Simulation summary

HSE06 run on AcRuGeN [P4/nmm] finished: calculated energy gap = 0.0 eV
HSE06 run on Cs2Rb3IrO6 [C2/m] finished: calculated energy gap = 0.9 eV
HSE06 run on Sr8As5Br [I-4] finished: calculated energy gap = 1.9 eV
GW (G₀W₀@r2SCAN) run on Ta2VO6 [C2/m] finished: calculated energy gap = 2.4 eV
HSE06 run on IrAuZn [P4/nmm] finished: calculated energy gap = 0.0 eV
HSE06 run on TlCuCrCl6 [C2] finished: calculated energy gap = 2.3 eV
r2SCAN run on Be3(AsO4)2 [C2/c] finished: calculated energy gap = 5.1 eV
HSE06 run on BaSrSi4 [Pnma] finished: calculated energy gap = 1.2 eV